Calculated properties

rhombohedral Ge1 Mo1 Te3 [#148] | rVV10 | magnetization M: 0.50 μB/atom
orthorhombic Ir1 Mn1 Ni1 V1 [#47], -2% strain applied along the [100] axis | optB88-vdW (remark: doubtful) | magnetization M: 0.41 μB/atom
orthorhombic Ca3 Ni2 O5 [#71] | rVV10 | magnetization M: 0.06 μB/atom
trigonal Mo1 Nb1 O9 W1 [#156] | r2SCAN-L | magnetization M: 0.00 μB/atom